DFT results

Crystal; Space group; System; Theory; Remark; Result
tin dioxide; -; nanosheet; PBE; -; formation energy -1.46 eV per atom
Sn3CGe2; I-4m2, no. 119; under biaxial strain of +2.25% in the (001) plane; PBE; -; "density of states within about 0.2 eV of the Fermi level 0.185 states/eV per atom; energy relative to the unstrained cell 7.113 meV/atom; mean in-plane stress, positive in tension 2.003 GPa"
MoNbTi2C4; R3m, no. 160; -; PBE; -; "density 6.574 g/cm³; mean distance to the nearest neighbour 2.184 Å; lattice constant a 3.096 Å; lattice constant c 30.37 Å; mean distance from the Ti site to its 6 nearest neighbours 2.179 Å"
Na4SiCS6; C2, no. 5; -; PBEsol; -; formation energy -0.70 eV per atom
Cd3Y2In3; P-6m2; -; LDA; doubtful: it includes the strain energy of another functional's geometry; formation energy -0.12 eV per atom
ordered Ga0.5Al0.5N; P3m1, no. 156; -2.25% [11-20] uniaxial strain, lateral dimensions fixed; LDA; -; "energy relative to the unstrained cell 6.806 meV/atom; uniaxial stress, positive in tension -9.006 GPa"
O1-NiO2; P-3m1; -1% biaxial strain in the (0001) plane; LDA; -; calculated band gap 0.72 eV
ordered Cd0.5Hg0.5Te; P3m1, no. 156; -; Stillinger-Weber (force field); -; volume 33.8 Å³ per atom
Sn2Ge2SSe3; Pm; at 1 GPa; LDA; -; calculated band gap 0.32 eV
Sn3TiS8; R-3m, no. 166; at the lattice parameters of ZrSn3S8; PBE; -; "mean distance to the nearest neighbour 2.542 Å; mean distance from the Ti site to its 6 nearest neighbours 2.502 Å"
ordered In0.5Ga0.5S0.125Se0.875; P3m1, no. 156; -; LDA; -; hole mass (harmonic mean over directions) 0.392 m_e
Sn2TaS6; P-3m1, no. 164; -; rev-vdW-DF2; -; calculated band gap 0.00 eV
PtSnSe4; -; nanosheet, isotropic in-plane strain of +2%; PET-OMAD-S (machine-learned potential); -; "energy relative to the unstrained cell 7.542 meV/atom; mean in-plane stress, positive in tension 1.442 N/m"
ZrMoMnOs; I-4m2; -; PBE; -; volume 15.7 Å³ per atom
silver nitrate; R3m, no. 160; -; GW (G0W0@PBE); -; calculated band gap 4.00 eV
Al2BiLaO6; P4/nbm, no. 125; -; PBE+D3(BJ); -; calculated band gap 2.96 eV